Formula, Case, Method, Remark, ¹⁷O quadrupolar coupling constant C_Q [MHz]
a-Ga2O3, "O atom (bonded to 3 Ga; 3.05 Å from the defect) at interstitial H (charge -1; as H on metal; nearest metals Ga at 1.6 Å, Ga at 2.5 Å, Ga at 3.0 Å, Ga at 3.2 Å and Ga at 3.3 Å)", LAK on r2SCAN geometries, such values missed their lab check; a learned potential made the glass; usually not the lowest form at this charge; includes a lasting rearrangement of the glass, 4.84